Calculated properties

ordered W$_{0.5}$Mo$_{0.5}$N (space group No. 156) by MS2 → theoretical band gap 0.0 eV
GeSb$_2$Se$_4$, nanosheet by PBE (remark: without LO-TO splitting) → top optical phonon 212 cm-1